When the reaction O-H* + MoO2Cl2 → O-MoO2Cl* + HCl at a full inhibitor layer of 1-octanethiol (bound by OctSH + OH* → C8H17S* + H2O; 4.5 per nm²), less one molecule per cell, on amorphous Al2O3 with 7.2 OH/nm² (10 Pa gas pressure, 1.11 nm² cell) is calculated with transition-state theory on r²SCAN+rVV10 (remark: not checked against measurements; one patch of a glass that a learned potential made; the slab has a lower form; with estimated vibrations), the log10 of the prefactor of the reaction from the adsorbed state in s⁻¹ (400 °C) is 13.2 and the log10 of the rate constant of the reaction from the adsorbed state in s⁻¹ (400 °C) is 6.5.

We ran HSE06 (relaxed in HSE06) on amorphous gallium zinc oxide (1:5 Ga:Zn) with one O replaced by Cl (oxygen position formerly bound to gallium (1.84 Å) and zinc (1.96, 2.06, 2.15 Å), electron chemical potential at the CBM, atomic references ½Cl2 and ½O2) (remark: a learned potential made the glass; not checked against measurements; one site in one model; the ion has left its site, so it's more like an interstitial near a neutral vacancy) and found that its formation energy (charge -1) is 1.91 eV.

When an H atom (of a hydroxyl; nearest O at 0.971 and 2.37 Å; its O has Ga at 1.94 Å (which has 5 O), Ga at 2.00 Å (5 O)) at an O vacancy holding two H (charge +2; as one H on metal and a hydroxyl; the missing O was bonded to 1 In, 1 Ga and 2 Zn; nearest metals Ga at 1.7 Å, Zn at 2.1 Å, Zn at 2.3 Å, In at 2.8 Å and Ga at 3.5 Å) in amorphous phase of In-Ga-Zn-O with 1:3:2 cation stoichiometry is calculated with LAK on r²SCAN geometries (remark: such values missed their lab check, which had only other elements; a learned potential made the glass), the quadrupole coupling C_Q of ²H is 0.285 MHz and the field-gradient asymmetry η is 0.10.

When the etch step (*O)SiF3 + HF(g) → *OH + SiF4(g) (HF breaking the last Si-O back bond, with a neighbouring group of the surface as the proton's relay; once the site has reacted with 1 HF) on α-quartz SiO2(0001) with a geminal silanol density of 9.7 × 10^14 OH/cm² (1.44 nm² surface cell) is calculated with transition-state theory on rev-vdW-DF2//r²SCAN+rVV10 (remark: r2SCAN+rVV10 missed its lab check on barriers; a higher saddle may lie on the way), the log10 of the rate of crossing the barrier in s⁻¹ (from the gas at 1 Torr, per free site, 25 °C) is -7.5, the log10 of the rate of crossing the barrier in s⁻¹ (from the gas at 1 Torr, per free site, 250 °C) is -3.8, the log10 of the rate of crossing the barrier in s⁻¹ (from the gas at 1 Torr, per free site, 600 °C) is -1.8, the log10 of the rate constant of crossing the barrier in s⁻¹ (from the adsorbed state, 25 °C) is -5.9, the log10 of the rate constant of crossing the barrier in s⁻¹ (from the adsorbed state, 250 °C) is 1.5 and the log10 of the rate constant of crossing the barrier in s⁻¹ (from the adsorbed state, 600 °C) is 5.5.

When an O atom (bonded to 2 In and 2 Zn at 1.87 to 2.30 Å) in InGaZnO4 in the amorphous phase (melt-quench model no. 8, without defects) is calculated with r2SCAN (remark: such values missed their lab check; a learned potential made the glass), the quadrupole coupling C_Q of ¹⁷O is -2.57 MHz and the field-gradient asymmetry η is 0.57.

We ran r2SCAN on an O atom (bonded to 2 In and 2 Zn; 3.73 Å from the defect) at an O vacancy holding two H (charge +2; as one H on metal and a hydroxyl; the missing O was bonded to 1 In and 3 Zn; nearest metals Zn at 1.9 Å, Zn at 1.9 Å, In at 2.4 Å, Zn at 2.5 Å and Zn at 3.0 Å) in In-Zn-O in the amorphous phase (In:Zn at. ratio 1:3) (remark: such values missed their lab check; a learned potential made the glass) and found that its quadrupole coupling C_Q of ¹⁷O is 3.23 MHz and its field-gradient asymmetry η is 0.27.

We ran HSE06 ΔSCF on an added F atom (bonded to 3 Hf at 2.09 to 2.60 Å; 1.6 Å into the amorphous HfO2 from the interface) at an O vacancy with added F (charge -1; 1.6 Å into the amorphous HfO2 from the interface) in a stack of a-HfO2-coated a-SiO2 (remark: atoms' shifts narrowly missed their lab check; one small model of the interface; includes a wider rearrangement of the stack; atoms move off their sites) and found that its core-level F 1s binding energy (from the valence band maximum of amorphous HfO2, calibrated to one measured line) is 682.13 eV.

We ran PBEsol on the perovskite polymorph of BaTiO3 ((001) film, +1% biaxial epitaxial strain, Amm2, a_pc ≤ b_pc) (remark: the same calculation in r2SCAN+rVV10 missed its lab check; the cell is polar, so this may be a frozen ferroelectric's response; r2SCAN+rVV10 missed a lab check of how strain shifts anatase's soft mode) and found that its soft-mode frequency along a is 158 cm-1, its soft-mode frequency along b is 158 cm-1, its soft-mode frequency along c is 51 cm-1, its soft-mode share of the ionic permittivity along a is 0.20, its soft-mode share of the ionic permittivity along b is 0.20 and its soft-mode share of the ionic permittivity along c is 1.

When SiH2I adsorbed on Ni/Si-terminated NiSi(111) precovered with 2.6 Si per nm² (1.16 nm² cell) is calculated with r²SCAN+rVV10//rev-vdW-DF2 (remark: the same calculation in rev-vdW-DF2 missed its lab check on clean surfaces), the formation energy (against SiH4(g), HI(g) and H2(g)) is -1.59 eV and the change in adsorption energy from the clean surface (positive if weaker) is 0.36 eV.

We ran HSE06 (partly with r²SCAN force constants) + T-matrix and Boltzmann transport on substitutional bismuth on the carbon site in 4H-silicon carbide (space group P63mc) (polytype 4H, site C_h, q = +1, N_def = 1E20 cm^-3, carrier scattering excluded) (remark: the same calculation in r2SCAN missed its lab check on dopants that give free carriers; the defect's scattering is probably a little low; from a small supercell, whose images affect the defect strongly) and found that its lattice thermal conductivity at 300 K (perpendicular to c) is 130 W/(m K) and its lattice thermal conductivity at 300 K (along c) is 117 W/(m K).

When self-trapped holes (a peroxide at charge +2) in amorphous In-Ga-Zn oxide (In:Ga:Zn = 3:1:1) is calculated with HSE06 (relaxed in HSE06) (remark: a learned potential made the glass; not checked against measurements, and a related check on crystals missed), the standard deviation over sites at the top of the valence band of the effective correlation energy U is 0.35 eV.

When dissociative ionization of gaseous BBr2I into BBr2 + I⁺ + 2 e⁻ by electron impact is calculated with B2GP-PLYP-D3(BJ)//ωB97X-D3(BJ) (remark: not checked against measurements), the thermochemical threshold energy at 0 K is 13.64 eV.

We ran r²SCAN+rVV10 on Ba-doped m-HfO2 (P21/c), 3.12 cat% Ba, with 1.56% compensating O vacancies (0 GPa, Hf31BaO63 quasirandom supercell, single configuration) (remark: not checked against measurements) and found that its energy relative to the polar Pca21 phase is -28.9 meV per formula unit.

We ran PBEsol on a single Al self-diffusion hop by the vacancy mechanism in AlIr (space group Pm-3m) (jump vector (1, 0, 0) in fractional coordinates, jump length 2.99 Å) (remark: not checked against measurements) and found that its energy barrier is 2.40 eV.

We ran transition-state theory on optB88-vdW//r²SCAN+rVV10 on HfCl4 adsorbed on a full inhibitor layer of acetic acid (bound by AcOH → C2H3O2* + ½ H2; 7.2 per nm²), less one molecule per cell, on clean Pt(111) (1.67 nm² supercell) (remark: not checked against measurements; with estimated vibrations) and found that its Arrhenius activation energy of molecular desorption (250 °C) is 1.01 eV, its log10 of the rate constant of molecular desorption in s⁻¹ (150 °C) is 5.2, its log10 of the rate constant of molecular desorption in s⁻¹ (250 °C) is 7.5 and its log10 of the rate constant of molecular desorption in s⁻¹ (350 °C) is 9.0.

We ran optB88-vdW//rev-vdW-DF2 on CH3C(CH2)CH3* → CH3C(CH)CH3* + H* on Rh(111) (remark: the same calculation in rev-vdW-DF2 missed its lab check) and found that its activation barrier from the adsorbed reactant is 0.48 eV and its energy of the transition state relative to the gas-phase reactant is -0.74 eV.

When the (110) surface plane of cobalt monosilicide (space group P213) (outer planes as cut: CoSi/Si/Si/CoSi at depths of 0.0/0.6/1.0/1.6 Å) is calculated with r²SCAN+rVV10//rev-vdW-DF2 (remark: not checked against measurements), the work function is 4.85 eV. Experimentally, CoSi (P213) has a work function of 4.87 eV (polycrystal).

We ran r2SCAN on As occupying Si sites at the coincidence-lattice interface of tetragonal WSi2(110) against N-terminated TiN(111) (interfacial solute density of one atom per 0.71 nm², 4:9 surface cells in coincidence at 0.2°, TiN side strained by 1.2% and 0.4%) (remark: not checked against measurements; an idealized interface, with no sites tried inside the TiN) and found that its segregation energy from a substitutional site in bulk WSi2 (negative if bound) (most stable site) is -1.05 eV.

When the unimolecular decomposition of IrOI(g) to IrI(g) and O(g) is calculated with PBE0-D3(BJ)//ωB97X-D3(BJ) (remark: not checked against measurements; a ground state's spin is unsure), the bond dissociation energy at 0 K is 4.78 eV.

We ran transition-state theory with Eckart tunneling on r²SCAN-D4//ωB97X-D3(BJ) on the gas-phase ligand exchange SiH(CH3)3 + SiH2Cl2 → SiCl(CH3)3 + SiH3Cl (remark: not checked against measurements) and found that its log10 of the rate constant in cm³ molecule⁻¹ s⁻¹ (100 °C, high-pressure limit) is -33.8, its log10 of the rate constant in cm³ molecule⁻¹ s⁻¹ (200 °C, high-pressure limit) is -29.6, its log10 of the rate constant in cm³ molecule⁻¹ s⁻¹ (300 °C, high-pressure limit) is -26.9 and its log10 of the rate constant in cm³ molecule⁻¹ s⁻¹ (400 °C, high-pressure limit) is -25.0.

When aqueous [MnCl3(OH)]²⁻ (tetrahedral, sextet) is calculated with B3LYP-D4/C-PCM with no outer waters, the O-H bond length of the most positive H is 0.968 Å, the zero-point energy is 36.0 kJ/mol and the coordination number of Mn is 4.

We ran DLPNO-CCSD(T)/CBS//B3LYP-D4 plus ωB97M-V/SMD solvation on the wet-etch step in which HF in water breaks the Ge-H bond of GeH3-H (3 additional explicit H₂O, etchant at 1 mol L⁻¹, alternative pathway (associative) rather than the lowest found) (remark: this method missed its lab check; ωB97M-V's barriers for Ge and SiGe are far above those from measured etch rates) and found that its Gibbs energy barrier at 25 °C (largest rise from the reactants or any minimum reached first) is 164.8 kJ/mol.

When the bcc Mo(110) / 7 atomic planes of hcp Ti(0001) / bcc Mo(110) junction (listed from the bottom up, matched at 15:14:15 surface cells, strained by up to 0.9%, close-packed rows parallel) is calculated with PBEsol (remark: the same calculation in r2SCAN missed its lab check; an idealized interface), the work of adhesion (between the Ti and the upper Mo) is 5.14 J/m².

We ran HSE06 on r²SCAN geometries on interstitial H (charge 0; as H on metal; nearest metals Zn at 1.7 Å, Zn at 2.8 Å, Ga at 3.2 Å, Ga at 3.3 Å and Ga at 3.4 Å) in Ga-Zn-O in the amorphous phase (Ga:Zn at. ratio 2:1) (remark: not checked against measurements; a learned potential made the glass; this form is never the stable one in HSE06) and found that its standard deviation of the whole ESR pattern from In, Ga and H hyperfine splittings is 18.6 mT, its standard deviation of the whole ESR pattern from In, Ga and H hyperfine splittings (without the nucleus that adds most) is 0.5 mT and its participation ratio of the spin (as a share of a cell of about 170 atoms) is 0.023.

We ran r²SCAN+rVV10 on the reaction Si-O + HBr → Si-Br + H-O of one molecule with one Si-O bond in Si2N2O glass (at a typical Si–O–Si linkage of 145°, breaking bond 1.6 Å, target Si bonded to 3 O and 1 N, leaving O to 2 Si) (remark: a learned potential made the glass; other bonds change too; the attacked bond doesn't fully break) and found that its zero-point correction to the transition-state energy (relative to the free gas and the empty glass) is 0.15 eV and its zero-point correction to the reaction energy (from the free gas and the empty glass) is 0.16 eV.

When magnesium-doped Hf0.5Zr0.5O2 in the polar Pca2_1 phase, Mg on 3.12% of cation sites with compensating V_O on 1.56% of O sites ((001)-oriented film at +1% biaxial strain, single Zr16Hf15MgO63 special quasirandom structure) is calculated with LDA (remark: not checked against measurements), the mean static permittivity (at fixed strain) is 23.6, the static permittivity normal to the film (at fixed strain) is 24.4, the mean optical permittivity is 5.25, the static permittivity along the long axis a (at fixed strain) is 20.6, the static permittivity along b (at fixed strain) is 25.8 and the static permittivity along the polar axis c (at fixed strain) is 24.4.

When P substituting for Cu at the (101)[010] symmetric tilt grain boundary in θ-CuAl2 (4.34 solute atoms per nm²) is calculated with LAK + Landauer transport (remark: the same calculation in r2SCAN missed its lab check on pure metals' clean boundaries; a lower structure of the clean boundary exists; the solute hardly binds there; the solute's site lies off the boundary plane; the solute changed the boundary's structure; may not be converged), the specific resistance added to the clean boundary's is 0.408 fΩ m², the specific resistance is 1.08 fΩ m², the mean electron reflection probability is 50.9 % and the Landauer conductance per area is 0.4697 ×10¹⁵ S/m².

When an O atom (neighbours Ga at 1.84 Å (which has 3 O), In at 2.12 Å (4 O), In at 2.23 Å (6 O); 3.05 Å from the defect) at an O vacancy (charge +1; the missing O was bonded to 2 In, 1 Ga and 1 Zn; nearest metals Ga at 1.8 Å, Zn at 1.9 Å, In at 2.7 Å, In at 2.7 Å and Zn at 3.3 Å) in amorphous phase of In-Ga-Zn-O with 2:1:2 cation stoichiometry is calculated with HSE06 on r²SCAN geometries (remark: a learned potential made the glass; this form is never the stable one in HSE06), the net s spin on the atom (in its PAW sphere) is 0.005 electrons and the net p spin on the atom (in its PAW sphere) is 0.054 electrons.

When CH3C(O)2N* → CH3C(O)O* + N* on Cu(111) is calculated with rev-vdW-DF2, the C-N distance in the transition state (breaking bond) is 1.89 Å, the magnitude of the transition state's imaginary frequency (rigid slab) is 361 cm-1, the net Bader charge on the adsorbate in the transition state is -1.70 e and the zero-point correction to the forward barrier is -0.03 eV.

When a surface Mo atom (bonded to O and 10 Mo, and to O and C of the adsorbate; 1.1 Å below the adsorbate-free surface's top heavy atom; one of 2 alike) beside intact adsorbed tricarbonyl(2,3-dimethylbutadiene)ruthenium on Mo(110)-(2×1) with 0.5 ML of O in threefold hollow sites (areal coverage of 0.89 per square nanometer) is calculated with PBEsol ΔSCF on r²SCAN+rVV10 geometries (remark: its lab check passed, but had no case like this; at best metastable, as a reacted form is lower), the core-level Mo 3d5/2 binding energy (from the Fermi level, calibrated to one measured line) is 228.10 eV and the core-level Mo 3d5/2 binding-energy shift (relative to the substrate's own line) is 0.20 eV.

We ran scalar-relativistic r²SCAN on the isolated neutral Na–Sb diatomic system (lowest-energy electronic solution found) and found that its energy of the next electron configuration found above the lowest (2.2 Å apart) is 0.19 eV, its energy of the next electron configuration found above the lowest (2.4 Å apart) is 0.43 eV and its energy of the next electron configuration found above the lowest (2.6 Å apart) is 0.59 eV.

We ran r2SCAN on polar orthorhombic HfO2 (space group Pca2_1) with 6.25% of the cations replaced by Ca and 6.25% by Mo (0 GPa, Hf28Ca2Mo2O64 quasirandom supercell, single configuration) (remark: not checked against measurements) and found that its mean optical permittivity is 4.90.